Calculated properties

zinc-blende AlP (F-43m), Sn on Al's site, charge +1, no free-carrier scattering, 1e20 defects/cm³
functional: r2SCAN + T-matrix and Boltzmann transport
remark: this method missed its lab check on dopants that give free carriers
phonon thermal conductivity at 300 K with the defect's mass mismatch but unchanged force constants: 46.8 W/mK

indium arsenide, Si<sub>i</sub> defect, charge +2, no free-carrier scattering, 1e20 defects/cm³
functional: HSE06 (partly with r2SCAN force constants) + T-matrix and Boltzmann transport
remark: the same calculation in r2SCAN missed its lab check on dopants that give free carriers; the defect's scattering is probably a little low
κ<sub>L</sub> (300 K, massless defect, IFC perturbation only): 17.9 W/mK

α-Al2O3 (R-3c), C on O's site, charge -2, no free-carrier scattering, 1e20 defects/cm³, averaged over directions
functional: r2SCAN + T-matrix and Boltzmann transport
remark: this method missed its lab check on dopants that give free carriers; the defect's scattering is probably a little low; the change in the bonds probably reaches beyond the atoms calculated
κ<sub>lat</sub> at 300 K with boundary scattering (L = 20 nm): 11.4 W/mK
κ<sub>lat</sub> at 300 K with boundary scattering (L = 100 nm): 18.9 W/mK
κ<sub>lat</sub> at 300 K with boundary scattering (L = 1000 nm): 28.3 W/mK

corundum-type gallium(III) oxide, Sb<sub>Ga</sub> defect, neutral, 1e20 defects/cm³, averaged over directions
functional: HSE06 (partly with r2SCAN force constants) + T-matrix and Boltzmann transport
remark: the same calculation in r2SCAN missed its lab check
phonon thermal conductivity at 300 K with the defect's mass mismatch but unchanged force constants: 14.1 W/mK
lattice thermal conductivity at 300 K with defect scattering from force-constant changes only: 13.2 W/mK